{"formula": "H-terminated Si(111)", "case": "reaction Si2H6(g) + H* → Si2H5* + H2(g) (exchange with a surface group; the molecule's Si atom gives one of its own H atoms to the leaving group, and takes the surface's) at a surface Si atom, cell area 1.15 nm²", "xc": "r2SCAN+rVV10", "remark": "not checked against measurements", "adsorption energy before reaction (negative if bound) [eV]": -0.20, "reaction energy (from the separated reactants to the separated products) [eV]": -0.29, "reaction energy (from the separated reactants to the adsorbed products, before desorption) [eV]": -0.32, "desorption energy of the gaseous product [eV]": 0.03}
{"formula": "amorphous SiO₂ with 4.1 OH groups per square nanometer", "case": "reaction O-Si(OEt)3* + H2O → O-Si(OH)(OEt)2* + EtOH (co-reactant's ligand exchange; following O-H* + Si(OEt)4 → O-Si(OEt)3* + EtOH; the grafted Si is bonded to one O of the surface), 1.45 nm² supercell", "xc": "ωB97M-V//r2SCAN+rVV10 with a CCSD(T) cluster correction", "remark": "not checked against measurements; one patch of a glass that a learned potential made", "adsorption energy before reaction (negative if bound) [eV]": -0.47, "reaction energy (from the separated reactants to the separated products) [eV]": 0.33, "reaction energy (from the separated reactants to the adsorbed products, before desorption) [eV]": 0.03, "desorption energy of the gaseous product [eV]": 0.30}